First-principles data

Formula; System; Theory; Remark; Result
GaMe3 adsorbed on α-cristobalite SiO2(101) with 4.9 single silanols per nm²; non-dissociative adsorption, θ = 0.61 nm⁻²; ωB97M-V//r2SCAN+rVV10; the same calculation in r2SCAN+rVV10 missed its lab check; adsorption energy, defined as E(adsorbate/surface) − E(surface) − E(free adsorbate) -0.79 eV
SiMe2(NMe2)2 adsorbed on bare monoclinic HfO2(-111); non-dissociative adsorption, θ = 0.76 nm⁻²; ωB97M-V//r2SCAN+rVV10; "not checked against measurements; at best metastable, as a reacted form is lower in r2SCAN+rVV10"; adsorption energy, defined as E(adsorbate/surface) − E(surface) − E(free adsorbate) -2.03 eV
DMAC on Si(111) with every top-layer Si atom capped by one H; non-dissociative adsorption, θ = 0.87 nm⁻²; rev-vdW-DF2//r2SCAN+rVV10; "not checked against measurements; counts from the monomer, though the vapour can be largely dimers"; adsorption energy, defined as E(adsorbate/surface) − E(surface) − E(free adsorbate) -0.46 eV
SiH2Cl2 adsorbed on Ru(0001), with a quarter layer of O in hcp hollows (2×2); coverage 0.99 per nm², intact; vdW-DF2; "not checked against measurements; at best metastable, as a reacted form is lower in r2SCAN+rVV10"; adsorption energy, defined as E(adsorbate/surface) − E(surface) − E(free adsorbate) -0.47 eV
Mo(NtBu)2(NMe2)2 adsorbed on amorphous Al2O3 with 7.2 OH per nm²; non-dissociative adsorption, θ = 0.45 nm⁻²; ωB97M-V//r2SCAN+rVV10; "not checked against measurements; one small patch, and a learned potential made the glass; the surface is metastable, as it has a lower form; at best metastable, as a reacted form is lower in r2SCAN+rVV10; a bond of the surface opens"; adsorption energy, defined as E(adsorbate/surface) − E(surface) − E(free adsorbate) -1.85 eV
SiCl4 on β-Si3N4(0001) with 6.0 H atoms bonded to surface Si and 6.0 NH groups per nm²; non-dissociative adsorption, θ = 0.67 nm⁻²; ωB97M-V//r2SCAN+rVV10; not checked against measurements; adsorption energy, defined as E(adsorbate/surface) − E(surface) − E(free adsorbate) -0.45 eV
H2 adsorbed on Mo(110) precovered with 7.1 F per nm²; 1.12 nm² cell; rev-vdW-DF2; "this method missed its lab check on clean surfaces; the layer rearranges into a higher form than its reference, and a lower one may exist"; energy of adsorption (negative = exothermic) -0.10 eV
HBr on the bare (101) surface of anatase TiO2; non-dissociative adsorption, θ = 0.86 nm⁻²; RPA+rSE@PBEsol//r2SCAN+rVV10; "not checked against measurements; at best metastable, as a reacted form is lower in r2SCAN+rVV10"; adsorption energy, defined as E(adsorbate/surface) − E(surface) − E(free adsorbate) -0.48 eV
CF adsorbed on bare Ir(111); coverage 0.98 per nm², intact; r2SCAN+rVV10; this method missed its lab check; adsorption energy, defined as E(adsorbate/surface) − E(surface) − E(free adsorbate) -5.48 eV
HCl-adsorbed hydroxylated m-ZrO2 (001) surface, 7.5 bridging OH groups/nm²; non-dissociative adsorption, θ = 0.93 nm⁻²; RPBE-D3//r2SCAN+rVV10; "not checked against measurements; at best metastable, as a reacted form is lower in r2SCAN+rVV10"; adsorption energy, defined as E(adsorbate/surface) − E(surface) − E(free adsorbate) -0.30 eV